- oxidative attack of aqueous H2O2, accompanied by the F⁻ ion, on the Ge–Si bond of the SiGe model cluster GeH(OH)2-SiH3, 3 extra waters included explicitly, relative to the preassociated etchant at 1 M, multistep oxidation path: ωB97M-V/C-PCM//B3LYP-D4 (remark: this method missed its lab check) complexation free energy at 25 °C (reactant complex minus separated reactants) 9.4 kJ/mol, first transition-state free energy referenced to the reactants at infinite separation (silicon–fluorine bond formation, 25 °C) 57.0 kJ/mol, relative Gibbs free energy of Int1 (bond unbroken, 25 °C, separated reactants = 0) -1.8 kJ/mol, G_IM2 − ΣG(isolated reactants) at 25 °C (bond-cleaved intermediate with the vacated site unoccupied) 7.0 kJ/mol, ΔG_rel(INT3) vs. separated reactants, bond broken with nothing in its place, 25 °C -18.0 kJ/mol, Gibbs energy of the fourth intermediate relative to the separated reactants (with the bond broken and nothing in its place, 25 °C) 17.6 kJ/mol
- aqueous scission of the silicon–oxygen bond in Si(OH)3-OSiH3 (a molecular model for SiO2) by H3PO4 in the presence of H3O⁺, with 3 extra water molecules treated explicitly, 1 mol L⁻¹ preassembled etchant, via an associative pathway: ωB97M-V/C-PCM//B3LYP-D4 (remark: this method missed its lab check) complexation free energy at 25 °C (reactant complex minus separated reactants) 24.0 kJ/mol, ΔG(separated reactants → TS1) for Si-O formation with 2 H transfers at 25 °C 67.8 kJ/mol, relative free energy ΔG of the adduct IM1 at 25 °C (separated reactants taken as zero) 59.5 kJ/mol, ΔG‡(TS2, H transfer) measured from the separated reactants at 25 °C 91.6 kJ/mol, relative free energy at 25 °C of the adduct formed as the second intermediate, with the sum of the isolated reactants set to zero 72.4 kJ/mol, G(TS3, Si-O breaking + H transfer) − G(separated reactants) at 25 °C 74.3 kJ/mol
- HCl attack on a Ga(OH)2(H2O)-AsH2 cluster representing GaAs with Ga–As bond rupture in aqueous medium, reactants plus 3 explicit H2O, preformed etchant complex conc. 1 M, incoming group attaches to the metal first: PBE0-D3(BJ)/SMD//B3LYP-D4 (remark: this method missed its lab check; includes the metal's uptake of water; the metal may hold too few waters) complexation free energy at 25 °C (reactant complex minus separated reactants) -31.1 kJ/mol, first transition-state free energy referenced to the reactants at infinite separation (gallium–chlorine bond formation, 25 °C) -9.9 kJ/mol, ΔG for forming the first intermediate, with the bond unbroken and a new non-water ligand on the metal, from the separate reactants at 25 °C -59.4 kJ/mol, ΔG‡(TS2, H transfer) measured from the separated reactants at 25 °C 12.3 kJ/mol, ΔG of the second intermediate vs. separated reactants (bond intact, new ligand other than H2O on the metal, 25 °C) -14.0 kJ/mol, Gibbs free energy of the product complex relative to the separated reactants at 25 °C -34.5 kJ/mol
- Si–Si bond oxidation in Si(SiH3)F2-SiH3 (Si cluster model) by aqueous HO2⁻, microsolvated by 2 additional H2O, c(etchant) = 1 mol/L, oxidation in multiple steps: ωB97M-V/C-PCM//B3LYP-D4 (remark: this method missed its lab check) complexation free energy at 25 °C (reactant complex minus separated reactants) 21.9 kJ/mol, Gibbs energy of the addition intermediate at 25 °C measured from the isolated reactants -55.3 kJ/mol, Gibbs free energy of TS2 (Si–O formation, Si–Si and O–O cleavage, H transfer) relative to the separated reactants at 25 °C -25.2 kJ/mol, Gibbs free energy of the product complex relative to the separated reactants at 25 °C -607.9 kJ/mol